Calculated properties

- (001) Pt2Mo-type VNi2 surface, film thickness 11.3 Å: PBE surface energy γ 2.95 J/m²
- NbWO4 (P-421m): PBEsol volume 11.3 Å³/atom
- InAlSb2 (P3m1): r2SCAN volume 32.3 Å³/atom
- fluorite-type cobalt disilicide: revPBE near-Fermi-level density of states (DOS, window half-width ≈ 0.2 eV) 0.335 states/eV per atom, mean carrier speed at the Fermi energy 7.567 10⁵ m/s